Computed values

## Ba<sub>2</sub>WVO<sub>6</sub> (barium tungsten vanadium oxide) (space group Fm-3m)
r2SCAN meta-GGA results
magnetic moment per atom: 0.00 μB/atom

## RbGd2Au3Te5 (space group Cmcm)
PBE+U results
magnetic moment per atom: 0.00 μB/atom